GaN, B–Mn defect pair (B_Ga–Mn_Ga), charge +2, spin 1, about Cs symmetry, nucleus: Ga with 4 N at 1.92 to 2.00 Å, 3.16 Å from the atom with the most spin, mean of 2 alike by DD-PBE0 on HSE06 geometries (remark: the isotropic part lacks core polarization) → A_iso(⁶⁹Ga) 30.2 MHz, axial hyperfine coupling constant b of ⁶⁹Ga (with A∥ = a + 2b) 2.25 MHz